Simulation summary

When InAlTe3 (space group C2/m) is calculated with r²SCAN+D3(BJ) (remark: without LO-TO splitting), the highest Γ-point phonon frequency is 334 cm⁻¹.
When Mo2SiGe (space group P2/m) is calculated with HSE06 (remark: without LO-TO splitting), the highest Γ-point phonon frequency is 388 cm⁻¹.